{"formula": "CdCu2ZnO4 (cadmium copper zinc oxide)", "sg": "P-42m, no. 111", "xc": "DFT (r2SCAN)", "remark": "doubtful: the cell and its end members may not have kept one structure", "mixing enthalpy with respect to P-43m Cd3ZnO4 and P-43m Cu3ZnO4 [meV/atom]": -43.25}